Q: What does r2SCAN meta-GGA give for Li4SeO5 in I4/m?
A: The magnetic moment is 0.00 μB/atom.

Task: estimate the r2SCAN meta-GGA result for Li11TiP5 in Cm.
Answer: magnetic moment 0.00 μB/atom

Task: estimate the r2SCAN meta-GGA result for Fe4N3 in P-43m.
Answer: magnetic moment 0.00 μB/atom

Task: estimate the r2SCAN meta-GGA result for MgAu2Al in Fm-3m.
Answer: magnetic moment 0.00 μB/atom

Task: estimate the r²SCAN+rVV10 result for SnMo2O7 in Pnma (remark: the magnetic order is undecided).
Answer: magnetic moment 0.04 μB/atom

Q: What does r2SCAN meta-GGA give for YMnC2 in Pnma?
A: The magnetic moment is 0.00 μB/atom.

Q: What does r2SCAN meta-GGA give for Ca3IrO5 in Amm2 (remark: the magnetic order is undecided)?
A: The magnetic moment is 0.06 μB/atom.

Task: estimate the r2SCAN meta-GGA result for Ba10Ni5O17 in C2/m (remark: the magnetic order is undecided).
Answer: magnetic moment 0.16 μB/atom

Task: estimate the r2SCAN meta-GGA result for SnMoO4 in C2/c.
Answer: magnetic moment 0.00 μB/atom

Task: estimate the r2SCAN meta-GGA result for Sc4Si in Cmcm (remark: the magnetic order is undecided).
Answer: magnetic moment 0.36 μB/atom

Q: What does r²SCAN+U give for CaCu3O4 in P2/m?
A: The magnetic moment is 0.00 μB/atom.

Q: What does r²SCAN+rVV10 give for LaSbTe3 in Ama2?
A: The magnetic moment is 0.00 μB/atom.

Task: estimate the HSE06 hybrid DFT result for K2La4Al3Ta2WO18 in P-3.
Answer: magnetic moment 0.00 μB/atom

Task: estimate the r2SCAN meta-GGA result for V2AgAl in I4/mmm.
Answer: magnetic moment 0.00 μB/atom

Task: estimate the r²SCAN+rVV10 result for Ge3C3Sb2 in P3m1.
Answer: magnetic moment 0.00 μB/atom

Q: What does r2SCAN meta-GGA give for Cr4CoAl2B4 in Immm (remark: the magnetic order is undecided)?
A: The magnetic moment is 0.00 μB/atom.

Task: estimate the HSE06 hybrid DFT result for Ge3ReO8 in Pmn21.
Answer: magnetic moment 0.00 μB/atom

Q: What does r2SCAN meta-GGA give for Nb4Si in C2/m?
A: The magnetic moment is 0.00 μB/atom.

Task: estimate the r2SCAN meta-GGA result for Ba2GaSe3 in C2/m.
Answer: magnetic moment 0.00 μB/atom

Task: estimate the r²SCAN+U result for BeAl2TiO6 in Pnma.
Answer: magnetic moment 0.00 μB/atom

Q: What does r2SCAN meta-GGA give for MgCo6P4 in P-6m2 (remark: the magnetic order is undecided)?
A: The magnetic moment is 0.18 μB/atom.

Task: estimate the r2SCAN meta-GGA result for TaVO4F2 in P1.
Answer: magnetic moment 0.00 μB/atom

Q: What does DFT (PBEsol) give for ScZr8Co9Ni3Sn9 in P31m (remark: the magnetic order is undecided)?
A: The magnetic moment is 0.07 μB/atom.

Task: estimate the r2SCAN meta-GGA result for Ba3Zn2O5 in C2/c.
Answer: magnetic moment 0.00 μB/atom

Q: What does r2SCAN meta-GGA give for TiV4CrGa2 in R3m?
A: The magnetic moment is 0.00 μB/atom.

Q: What does r2SCAN meta-GGA give for V3Mn3C in Fd-3m?
A: The magnetic moment is 0.09 μB/atom.

Q: What does r2SCAN meta-GGA give for Sc3MgSi in Cmcm?
A: The magnetic moment is 0.34 μB/atom.

Task: estimate the r2SCAN meta-GGA result for PdHf2O6 in P42/mnm.
Answer: magnetic moment 0.00 μB/atom

Q: What does r²SCAN+U give for FeV(BO3)2 in P21/c?
A: The magnetic moment is 0.00 μB/atom.

Q: What does r²SCAN+rVV10 give for GaCrMoTe4 in R3m (remark: the magnetic order is undecided)?
A: The magnetic moment is 0.43 μB/atom.

Task: estimate the r2SCAN meta-GGA result for ScTiCo6 in Fm-3m.
Answer: magnetic moment 0.83 μB/atom

Q: What does r2SCAN meta-GGA give for V4MnFe2 in I4/mmm?
A: The magnetic moment is 0.00 μB/atom.